Pd4Co3CuO8 (R-3m) by GGA-PBEsol → formation energy -0.8 eV per atom
LiBeAs (P6_3mc) by MACE-MPA-0 (machine-learned potential) → formation energy -0.4 eV per atom
Zr5AgIn4 (P4/mmm) by rev-vdW-DF2 (remark: doubtful: it includes the strain energy of another functional's geometry) → formation energy -0.3 eV per atom
Mg2YCu9 (R-3m) by GGA-PBEsol → formation energy -0.2 eV per atom
Y2Cu8Al3Ga (P-4m2) by DFT-LDA (remark: doubtful: it includes the strain energy of another functional's geometry) → formation energy -0.4 eV per atom
Ir3Se2Te4 (C2/m) by LAK (remark: doubtful: it includes the strain energy of another functional's geometry) → formation energy -0.3 eV per atom
Na2TlPS4 (I-42m) by DFT-LDA (remark: doubtful: it includes the strain energy of another functional's geometry) → formation energy -0.8 eV per atom
Y2Sc2Ag3Hg5 (P1) by GAM (remark: doubtful: it includes the strain energy of another functional's geometry) → formation energy 0.1 eV per atom
La6Ru6Zn2Cd (Immm) by GGA-PBEsol → formation energy -0.2 eV per atom
Sc4TiMnNi6 (P-3m1) by MACE-MPA-0 (machine-learned potential) → formation energy -0.4 eV per atom
Ta2Pd18InGa3 (I4/mmm) by GGA-PBEsol → formation energy -0.5 eV per atom
Cd2Hg2SSe3 (Amm2) by SCAN+rVV10 → formation energy -0.4 eV per atom